DFT results

Calculations on Ba₁₂PdAu₆ [R3̄] with r2SCAN meta-GGA yield an average volume per atom of 43.6 Å3/atom.

With r2SCAN meta-GGA, we obtain for La4InGa3 [R-3m] a DOS(EF) of 0.47 per eV per atom.